Simulation summary

transition state in the aqueous oxidation of the Ge-H bond of Ge(GeH3)3-H (a cluster model of germanium) by H2O2 with NH3, 3 further explicit waters, etchant at 1 mol/L, its parts already together, one-step oxidation; at this point: Ge-O forms, H-O forms, Ge-H breaks, O-O breaks and H transfer | ωB97M-V/SMD//B3LYP-D4 (remark: probably too high, as this functional overestimates saddles with a long O-O bond) | Ge-H Wiberg bond order (bond to the leaving group): 0.64 | intrinsic atomic orbital (IAO) charge on the Ge center: 0.04 e | leaving H atom charge (IAO): 0.07 e | WBI of the forming Ge–O bond: 0.15